According to AM05, BaCaZnTe3 (Cmcm) has a calculated largest energy gap near the Fermi level of 1.361 eV and a calculated energy separation between the highest filled and lowest empty states of 1.361 eV.
According to PET-OMat-S (machine-learned potential), Co1 Fe1 Si1 (P-62m) has a Hill-averaged shear modulus G_H of 95.84 GPa, a VRH Young's modulus of 243.7 GPa, a C11 of 294.5 GPa, a C12 of 113.5 GPa, a C13 of 127.8 GPa and a C33 of 272.6 GPa.
According to r2SCAN+D3(BJ), theta-CuGa2 (P4/mmm) has a density of states within about 0.2 eV of the Fermi energy of 0.236 states/eV per atom and an average electron speed at the Fermi level of 11.84 10⁵ m/s.
At the DFT-HSE06 level, a 2D form of Pt1 S1 Se1 shows a calculated largest energy gap near the Fermi level of 2.099 eV and a calculated energy separation between the highest filled and lowest empty states of 2.099 eV.
At the DFT-HSE06 level, SrPdIn (P-62m) (remark: doubtful: it includes the strain energy of another functional's geometry) shows an enthalpy of formation of -0.7 eV per atom.
According to DFT-r2SCAN, Cu1 Ge2 La1 Rh1 (I-4m2) has a mean atomic volume of 19 Å3/atom.
At the DFT (LDA) level, the Cu1 Pd2 Ta1(110) surface (P4/mmm) (film thickness 4.0 Å) shows a vacuum work function of 4.9 eV.
At the DFT-PBEsol level, Bi substituting for As (Bi_{As}) (next to 4 Ga) in As5 B1 Ga2 In2 (I-4m2) (substituted fraction x = 1/25) shows a substitutional energy of 1.2 eV.
According to DFT-PBEsol, a neutral Pb-on-Sc antisite in ScRuPb2O6 (P21/c) (40-atom cell) (remark: not the ground state) has a density of states within about 0.4 eV of the Fermi energy of 0.373 states/eV per atom, a spin polarization near E_F of -4.60 %, a total magnetic moment per cell of 8.452 μ_B and a maximum spin magnetic moment on a single atom of 1.142 μ_B.
According to PBEsol+DMFT, the Pt4 Rh1(0001) surface (R-3m) (film thickness 11.2 Å) has a highest long-lived on-site d-electron moment in the paramagnetic (PM) phase of 0.283 μ_B, a highest instantaneous on-site magnetic moment of the d electrons of 1.328 μ_B and a ratio of the quasiparticle effective mass to the band mass of 1.095.
At the rigid-ion Morse (force field) level, Ba1 O6 Sr5 (C2/m) shows a mean atomic volume of 18 Å3/atom.
At the DFT-HSE06 level, the Cr1 Cs4 Te4(110) surface (I-42m) (film thickness 5.3 Å) shows a maximum spin magnetic moment on a single atom of 3.169 μ_B.
According to HISS, a (101) thin film of Mn2 Ta3 W1 (roughly 12 Å in thickness, corresponding to a {310} face of the cubic parent) has a magnetization M of 0.4 Bohr magnetons per atom.
At the DFT (LDA) level, a neutral Ru-site vacancy (V_{Ru}) in B2 Ni1 Ru2 (P4/mbm) (supercell size: 40 atoms) shows a density of states within about 0.4 eV of the Fermi energy of 0.636 states/eV per atom.
According to vdW-DF2, the Co3 Cu3 Pt1(11-20) surface (R3m) (film thickness 3.8 Å) has a vacuum work function of 5.1 eV.
According to DFT-PBEsol, the Fe6 Ge2 P1(10-10) surface (P-62m) (film thickness 21.8 Å) has a density of states within about 0.2 eV of the Fermi energy of 0.802 states/eV per atom, a spin polarization near E_F of -68.20 % and a maximum spin magnetic moment on a single atom of 2.471 μ_B.